Calculated properties

DFT (PBEsol) gives an antimony-for-silicon substitution in tetragonal Ag2CuSiS4 [I-4, tetragonal] (1 in every 4 substituted) a substitution energy of 1.6 eV.

hybrid DFT (HSE06) gives Lu substituting for Sc (next to 2 Cu and 10 Si) in Sc2CuSi3 [Fmmm] (1 in 12) (remark: doubtful: it includes the strain energy of another functional's geometry) a substitution energy of -0.1 eV.

r2SCAN+rVV10 gives a tantalum-for-yttrium substitution in tetragonal YCo2Ga2 [I4/mmm, tetragonal] (1 in every 5 substituted) a substitution energy of 2.8 eV.

BEEF-vdW gives Hf substituting for Nb (site 1 of 2) in NbRh [P2/m] (1 in 12) (remark: doubtful: it includes the strain energy of another functional's geometry) a substitution energy of -0.7 eV.

MACE-MPA-0 (machine-learned potential) gives a tin-for-antimony substitution in rhombohedral RbLi2SbBr6 [R-3, rhombohedral] (1 in every 4 substituted) a substitution energy of -0.1 eV.

PET-OMat-S (machine-learned potential) gives a ruthenium-for-silicon substitution in chalcopyrite ZnSiAs2 [I-42d, tetragonal] (1 in every 8 substituted) a substitution energy of 1.7 eV.

WC gives a boron-for-carbon substitution in rhombohedral Sc3InC [R-3m, rhombohedral] (1 in every 7 substituted) (remark: doubtful: it includes the strain energy of another functional's geometry) a substitution energy of 1.7 eV.

DFT (r2SCAN) gives a selenium-for-tellurium substitution in monoclinic Cu2ZnSiS2Te2 [C2, monoclinic] (1 in every 8 substituted) a substitution energy of -0.5 eV.

DFT (r2SCAN) predicts that a cadmium-for-palladium substitution (site 3 of 3) in monoclinic FePd3 [C2/m, monoclinic] (1 in every 24 substituted) has a substitution energy of -0.2 eV.

PET-MAD-S 1.6 (machine-learned potential) predicts that an yttrium-for-zirconium substitution in rhombohedral Zr2ZnGa3 [R-3m, rhombohedral] (1 in every 8 substituted) has a substitution energy of 0.1 eV.

r2SCAN+D3(BJ) gives a silicon-for-bismuth substitution in rhombohedral BiRhF6 [R-3, rhombohedral] (1 in every 4 substituted) a substitution energy of -1.8 eV.

DFT (LDA) predicts that a zinc-for-germanium substitution (site 1 of 3) in tetragonal La2Cu4Ge3As [P4mm, tetragonal] (1 in every 9 substituted) (remark: doubtful: it includes the strain energy of another functional's geometry) has a substitution energy of 0.6 eV.

PET-OMat-S (machine-learned potential) predicts that Cd substituting for Pd in Y2Pd2In [P4/mbm] (1 in 12) has a substitution energy of 1.3 eV.

DFT (r2SCAN) gives a zirconium-for-scandium substitution in cubic Sc2RuNi [Fm-3m, cubic] (1 in every 16 substituted) a substitution energy of 0.0 eV.

DFT (PBEsol) gives Ni substituting for Al in purple plague (AuAl2) [Fm-3m] (1 in 16) a substitution energy of 1.3 eV.

PET-OMat-S (machine-learned potential) predicts that Zn substituting for Cd in Ag2CdSiS4 [Pmn21] (1 in 4) has a substitution energy of -0.2 eV.

r2SCAN-L predicts that an iridium-for-strontium substitution in perovskite SrFeO3 (1 in every 8 substituted) (remark: doubtful: it includes the strain energy of another functional's geometry) has a substitution energy of 8.6 eV.

DFT (r2SCAN) predicts that an arsenic-for-nitrogen substitution (site 2 of 2) in trigonal Nb6CN2 [P312, trigonal] (1 in every 6 substituted) has a substitution energy of 4.6 eV.

r2SCAN+rVV10+SOC gives Sn substituting for As (next to 3 As, 2 Mo and 1 V) in VMoAs4 [Cm] (1 in 24) (remark: doubtful: it includes the strain energy of another functional's geometry) a substitution energy of 0.8 eV.

r2SCAN+SOC predicts that a bismuth-for-antimony substitution in trigonal Ca2Pd6Sb3 [P31m, trigonal] (1 in every 9 substituted) (remark: doubtful: it includes the strain energy of another functional's geometry) has a substitution energy of 0.9 eV.

DFT (r2SCAN) gives Sr substituting for Mg in MgCu2SiS4 [Pmn21] (1 in 4) a substitution energy of -1.0 eV.

optPBE-vdW gives a niobium-for-chromium substitution in hexagonal CrFeAs [P-62m, hexagonal] (1 in every 9 substituted) (remark: not the ground state; doubtful: it includes the strain energy of another functional's geometry) a substitution energy of -1.1 eV.

DFT (PBEsol) predicts that a phosphorus-for-sulfur substitution in rhombohedral Ti2S3 [R-3, rhombohedral] (1 in every 18 substituted) has a substitution energy of 1.4 eV.

hybrid DFT (HSE06) gives an aluminum-for-nickel substitution in cubic TaNi4Cu [F-43m, cubic] (1 in every 16 substituted) (remark: doubtful: it includes the strain energy of another functional's geometry) a substitution energy of -1.1 eV.

PET-OMat-S (machine-learned potential) predicts that a hafnium-for-zirconium substitution in cubic LiZrPdAl [F-43m, cubic] (1 in every 8 substituted) has a substitution energy of 0.1 eV.

hybrid DFT (HSE06) gives a gold-for-mercury substitution (site 2 of 2) in trigonal ordered Cd0.5Hg0.5Te [P3m1, trigonal] (1 in every 8 substituted) (remark: doubtful: it includes the strain energy of another functional's geometry) a substitution energy of 1.0 eV.

DFT (r2SCAN) predicts that a lead-for-gallium substitution (site 2 of 2) in monoclinic Ga2Al3BAs6 [Pm, monoclinic] (1 in every 4 substituted) (remark: doubtful) has a substitution energy of 2.0 eV.

MACE-MPA-0 (machine-learned potential) predicts that a magnesium-for-zirconium substitution (site 1 of 4) in trigonal Zr5Te6 [P-3m1, trigonal] (1 in every 15 substituted) has a substitution energy of 1.2 eV.

DFT (r2SCAN) gives a germanium-for-aluminum substitution (site 2 of 3) in triclinic InAl3P3As [P1, triclinic] (1 in every 12 substituted) a substitution energy of 2.3 eV.

DFT (r2SCAN) predicts that As substituting for Ge (site 6 of 6) in SnSi6CGe6 [Cm] (1 in 18) has a substitution energy of -0.2 eV.

TM gives Pd substituting for Pt (site 1 of 3) in Zr3Pt4 [R-3] (1 in 16) (remark: doubtful: it includes the strain energy of another functional's geometry) a substitution energy of 0.4 eV.

DFT (r2SCAN) gives an oxygen-for-nitrogen substitution (site 4 of 6) in trigonal HfZr4MoN6 [P3m1, trigonal] (1 in every 24 substituted) a substitution energy of -1.7 eV.